| compound | case | method | remark | result |
|---|---|---|---|---|
| uncovered (10-10) surface of hexagonal wurtzite-type ZnO | ordered monolayer of the carboxylic acid C19H38O2 (R-COOH → RCOO* + H*, R = octadecyl, H* on a surface anion), surface density 3.98 molecules per nm², 2 in each cell | rev-vdW-DF2 | not checked against measurements | energy change per molecule on reaction of the gas with the uncoated surface (negative if energy is released) -3.51 eV; grafting energy per unit area from the vapour onto the ungrafted surface (negative = favourable) -14.0 eV/nm² |
| pristine (010) surface of β-Ga2O3 | ordered monolayer of the sulfonic acid C4H10O3S (R-SO3H → RSO3* + H*, R = butyl, H* on a surface anion), surface density 1.46 molecules per nm², 1 in each cell | r2SCAN+rVV10 on rev-vdW-DF2 geometries | not checked against measurements; the uncoated surface has a lower, rebuilt form | energy change per molecule on reaction of the gas with the uncoated surface (negative if energy is released) -4.12 eV |
| pristine (110) surface of rutile SnO2 | ordered monolayer of the carboxylic acid C13H10O2 (R-COOH → RCOO* + H*, R = biphenyl-4-yl, H* on a surface anion), surface density 4.66 molecules per nm², 2 in each cell | BEEF-vdW on rev-vdW-DF2 geometries | not checked against measurements; sensitive to the slab's thickness; not every molecule is bonded to the surface; protons moved, so the layer isn't quite the equation's product | energy change per molecule on reaction of the gas with the uncoated surface (negative if energy is released) -2.09 eV |
| Ge(111), with one H on each top Ge atom | ordered monolayer of the alkyne C10H18 (Ge-H* + R-C≡CH → Ge-CH=CHR*, R = octyl), 3.61 molecules per nm², 1 per cell | BEEF-vdW on rev-vdW-DF2 geometries | not checked against measurements | energy change per molecule on reaction of the gas with the uncoated surface (negative if energy is released) -2.24 eV |
| pristine Ag(111) | ordered monolayer of the alkyne C20H38 (R-C≡CH → RCC* + ½ H2, R = octadecyl), surface density 5.56 molecules per nm², 2 in each cell | r2SCAN+rVV10 on rev-vdW-DF2 geometries | not checked against measurements | energy change per molecule on reaction of the gas with the uncoated surface (negative if energy is released) -1.71 eV; work function of the bare surface 4.53 eV |
| pristine Cu(100) | ordered monolayer of the alcohol C10H5F17O (R-OH → RO* + ½ H2, R = 1H,1H,2H,2H-perfluorodecyl), surface density 2.25 molecules per nm², 1 in each cell | r2SCAN+rVV10 on rev-vdW-DF2 geometries | not checked against measurements | energy change per molecule on reaction of the gas with the uncoated surface (negative if energy is released) -1.45 eV; work function of the bare surface 4.65 eV |
| pristine Ta(110) | ordered monolayer of the phosphonic acid C18H39O3P (R-PO(OH)2 → RPO3* + H2, R = octadecyl), surface density 4.35 molecules per nm², 1 in each cell | optB88-vdW on rev-vdW-DF2 geometries | not checked against measurements | energy change per molecule on reaction of the gas with the uncoated surface (negative if energy is released) -6.00 eV |
| pristine TiN(100) | ordered monolayer of the phosphonic acid C11H23O3P (R-PO(OH)2 → RPO3H* + ½ H2, R = undec-10-enyl), surface density 3.2 molecules per nm², 2 in each cell | rev-vdW-DF2 | not checked against measurements | energy change per molecule on reaction of the gas with the uncoated surface (negative if energy is released) -3.77 eV; grafting energy per unit area from the vapour onto the ungrafted surface (negative = favourable) -12.1 eV/nm²; work function of the bare surface 3.18 eV |
| bare NiAl(110) | ordered monolayer of the phosphonic acid C4H11O3P (R-PO(OH)2 → RPO3H* + ½ H2, R = butyl), 3.46 molecules per nm², 2 per cell | rev-vdW-DF2 | not checked against measurements | energy change per molecule on reaction of the gas with the uncoated surface (negative if energy is released) -2.54 eV; grafting energy per unit area from the vapour onto the ungrafted surface (negative = favourable) -8.8 eV/nm²; work function of the bare surface 4.91 eV |